CHGNet 0.3.0 (machine-learned potential) predicts that Y₂S₃ (Fddd) ((001)-plane biaxial strain: -2%) has an energy difference ΔE with respect to the unstrained lattice of 3.308 meV/atom and an average in-plane normal stress (+ tensile, − compressive) of -1.017 GPa.
CHGNet 0.3.0 (machine-learned potential) gives KLaZrSnO₆ (I4̄) ((110)-plane biaxial strain: -2%) an energy difference ΔE with respect to the unstrained lattice of 10.12 meV/atom and an average in-plane normal stress (+ tensile, − compressive) of -5.993 GPa.
GGA-PBEsol predicts that ordered In₀.₆Al₀.₄As₀.₄Sb₀.₆ (Cm) (+2% (001) biaxial strain, out-of-plane dimension fixed) has an energy difference ΔE with respect to the unstrained lattice of 8.407 meV/atom and an average in-plane normal stress (+ tensile, − compressive) of 2.183 GPa.
HSE gives ScAg₅ (C2/m) ((010)-plane biaxial strain: +2%) (remark: doubtful) an energy difference ΔE with respect to the unstrained lattice of 2.354 meV/atom.
GGA-PBEsol gives tetragonal YSi₂ ((001)-plane biaxial strain: +3.6%) (remark: doubtful) an energy difference ΔE with respect to the unstrained lattice of 10.25 meV/atom.
PET-OMat-S (machine-learned potential) predicts that wurtzite InP ((101̄0)-plane biaxial strain: -2.4%) has an energy difference ΔE with respect to the unstrained lattice of 11.08 meV/atom and an average in-plane normal stress (+ tensile, − compressive) of -2.867 GPa.
r2SCAN+D3(BJ) predicts that C6H14N4O6 (P21/c) (+1.5% biaxial strain in the (100) plane) has an energy difference ΔE with respect to the unstrained lattice of 0.270 meV/atom and an average in-plane normal stress (+ tensile, − compressive) of 0.401 GPa.
DFT-LDA predicts that PbGeSeO₆ (P312) (-0.75% [0001] uniaxial strain) has an energy difference ΔE with respect to the unstrained lattice of 0.358 meV/atom and a uniaxial stress (tension positive) of -0.912 GPa.
GFN1-xTB (tight binding) gives RhPd₈ (I4/mmm) ((001)-plane biaxial strain: +1.5%) an energy difference ΔE with respect to the unstrained lattice of 0.479 meV/atom and an average in-plane normal stress (+ tensile, − compressive) of 0.468 GPa.
PET-MAD-S 1.6 (machine-learned potential) predicts that Li₂HgSnS₂Te₂ (C2) (shear strain of +1.8% between the [010] and [001] directions) has an energy difference ΔE with respect to the unstrained lattice of 0.525 meV/atom and a shear stress τ of 0.342 GPa.
PET-MAD-S 1.6 (machine-learned potential) gives antiperovskite Ba₃SnO ((001)-plane biaxial strain: -1.5%) an energy difference ΔE with respect to the unstrained lattice of 4.036 meV/atom and an average in-plane normal stress (+ tensile, − compressive) of -1.360 GPa.
SevenNet-l3i5 (machine-learned potential) predicts that CuAg₅ (Cmmm) ((001)-plane biaxial strain: -1.5%) has an energy difference ΔE with respect to the unstrained lattice of 1.946 meV/atom and an average in-plane normal stress (+ tensile, − compressive) of -1.273 GPa.
EAM (force field) gives Co₉AgCu₂ (P1̄) ((001)-plane biaxial strain: -1%) an energy difference ΔE with respect to the unstrained lattice of 1.292 meV/atom and an average in-plane normal stress (+ tensile, − compressive) of -1.778 GPa.
DFT-LDA gives delafossite CuAlO₂ (R3̄m) (+1% [0001] uniaxial strain) an energy difference ΔE with respect to the unstrained lattice of 1.690 meV/atom and a uniaxial stress (tension positive) of 5.729 GPa.
PET-OMAD-S (machine-learned potential) predicts that TiSb₃P (Pm) (+3% axial strain along [010] at fixed cross-section) has an energy difference ΔE with respect to the unstrained lattice of 4.964 meV/atom and a uniaxial stress (tension positive) of 2.227 GPa.
MACE-MPA-0 (machine-learned potential) gives In2Ga3P5 (Imm2) (-1.6% biaxial strain in the (100) plane) an energy difference ΔE with respect to the unstrained lattice of 5.451 meV/atom and an average in-plane normal stress (+ tensile, − compressive) of -2.360 GPa.
r²SCAN gives Cs₂KYBr₆ (Fm3̄m) (+3.6% (001) biaxial strain, out-of-plane dimension fixed) an energy difference ΔE with respect to the unstrained lattice of 11.25 meV/atom and an average in-plane normal stress (+ tensile, − compressive) of 1.150 GPa.
r2SCAN+D3(BJ) gives Ca₂Al₂Te₅ (P3̄m1) ((0001)-plane biaxial strain: +1.6%) an energy difference ΔE with respect to the unstrained lattice of 3.733 meV/atom and an average in-plane normal stress (+ tensile, − compressive) of 1.143 GPa.
r²SCAN gives Hf₂TiRu (P4/mmm) ((001)-plane biaxial strain: +1.5%) (remark: doubtful) an energy difference ΔE with respect to the unstrained lattice of 6.485 meV/atom.
MACE-MPA-0 (machine-learned potential) predicts that Fe₄B₃ (C2/c) (shear strain of +3% between the [001] and [010] directions) has an energy difference ΔE with respect to the unstrained lattice of 3.047 meV/atom and a shear stress τ of 3.823 GPa.
GGA-PBEsol predicts that Ti₃Nb₂V₂N₇ (R3m) (+2.25% (0001) biaxial strain, out-of-plane dimension fixed) (remark: doubtful) has an energy difference ΔE with respect to the unstrained lattice of 19.82 meV/atom.
PET-MAD-S 1.6 (machine-learned potential) gives Sc₆S₂OSe₆ (Imm2) ((001)-plane biaxial strain: -1.2%) an energy difference ΔE with respect to the unstrained lattice of 0.778 meV/atom and an average in-plane normal stress (+ tensile, − compressive) of -0.245 GPa.
SevenNet-0+D3(BJ) (machine-learned potential) gives orthorhombic perovskite YScO₃ (+1.5% [100] uniaxial strain) an energy difference ΔE with respect to the unstrained lattice of 1.963 meV/atom and a uniaxial stress (tension positive) of 3.432 GPa.
GGA-PBEsol gives Fe₅Sn (P3̄m1) ((0001)-plane biaxial strain: -3%) (remark: doubtful) an energy difference ΔE with respect to the unstrained lattice of 28.17 meV/atom.